DFT results

[r2SCAN+rVV10] freestanding Ga2O3 membrane with (010) faces and 10 cation layers, taken from the β polymorph (C2/m), indices referred to a 12.2 × 3.0 × 5.8 Å cell, 2 × (2 N substituting for 3 O) per 69 Å² surface cell on each side (remark: not checked against measurements; it may have no barrier to the lower form; only metastable): average bond length of 3-fold coordinated O at the surface with the lower vacuum level = 1.93 Å, mean net Bader charge of O with 3 nearest-neighbor cations at the face with the lower E_vac = -1.27 e, average bond length of 4-fold coordinated O at the surface with the lower vacuum level = 2.03 Å, mean net Bader charge of O with 4 nearest-neighbor cations at the face with the lower E_vac = -1.33 e
[r2SCAN+rVV10] wurtzite ZnO (0001) slab model (space group P63mc, 6 cation layers, no substrate), 2×2 slab, positive and negative faces covered with OH⁻ and H⁺, respectively, at 3 per 36 Å² each (remark: not checked against measurements): average bond length d_avg of O coordinated to 3 metal atoms at the surface with negative polarization charge = 1.91 Å, mean Bader charge on O atoms coordinated to 3 cations on the negatively poled surface = -1.26 e, mean distance from OH to its 3 neighboring cations at the surface with negative polarization charge = 2.05 Å, average QTAIM charge of OH with 3 cation neighbors at the surface with negative polarization charge = -0.72 e
[r2SCAN+rVV10] substrate-free Hf0.5Zr0.5O2 film 8 cation layers thick, cut parallel to the (100) plane of the tetragonal P42/nmc crystal, indexed using lattice parameters 3.6, 3.6 and 5.2 Å, Hf planes alternating with Zr planes, 1 O-to-NH exchange(s) per 37 Å² on each of the two surfaces (remark: not checked against measurements; it may have no barrier to the lower form; only metastable): mean surface M–(μ_3-O) bond distance = 2.15 Å, ⟨q_Bader⟩ of surface O_3c = -1.33 e, average M–OH bond length for surface OH coordinated to 2 cations = 2.30 Å, mean QTAIM charge of surface OH with 2 nearest-neighbour cations = -0.74 e